Simulation summary

When Sc3Cu3SeS5 [P31m] is calculated with DFT-HSE06, the mean atomic volume is 18.9 A^3/atom.
When InSbGeTe4 [R3m] is calculated with optPBE-vdW, the mean atomic volume is 32.0 A^3/atom.